With r2SCAN+SOC, we obtain for trigonal NbHf2S3Te3 in P3m1, trigonal an electronic density of states near the Fermi level (within about 0.4 eV) of 0.403 states/eV per atom.

With HISS+SOC, we obtain for a sheet of monoclinic ThCaI6 in C2/m, monoclinic (layer count 1) an E_vac − E_CBM of 3.39 eV.